Al5GaN6 (P31m) by GGA-PBEsol -> hole mass (harmonic mean over directions) 0.639 m_e, shear modulus (Hill average) 117.5 GPa, Young's modulus (Hill average) 294.8 GPa, elastic constant C11 374.3 GPa, elastic constant C12 135.4 GPa
In3PAs2 (P3m1) by PET-OMAD-S (machine-learned potential) -> volume 27.3 Å³/atom